hexagonal La2O3 (P-3m1), Ni on La's site, charge +1, spin 2, about Cs symmetry by PBEsol on HSE06 geometries (remark: a lower, rearranged state exists) => spin population summed over all La atoms 0.04 electrons, spin population summed over all Ni atoms 1.87 electrons, spin population summed over all O atoms 2.08 electrons